## NiAl(110)/WC-type TaN(0001) CSL heterointerface (Ta-terminated TaN) with interstitial H, 1 solute per 1.51 nm², 13:20 surface unit cell match, twist angle 16.1°, TaN strain 1.5% and -0.6%
DFT-r2SCAN results
remark: this method missed its lab check; an idealized interface, with no sites tried inside the TaN; the host has moments that may be an artifact; the conductor would break within itself first
Δ(2γ_int) per solute atom in the Rice-Wang model, solute on the TaN fracture surface (negative = embrittling): -1.35 eV
shift in the work of separation per unit interface area due to segregation, for cleavage leaving the solute on TaN: -0.14 J/m2